DFT results

According to r²SCAN, the (116) surface of Sr2LuPt7P3 in I-4m2 has an E_vac − EF of 4.0 eV.

According to r²SCAN, a (111)-oriented Au1 Ba1 Mg11 surface in C2/m, monoclinic has an E_vac − EF of 3.4 eV.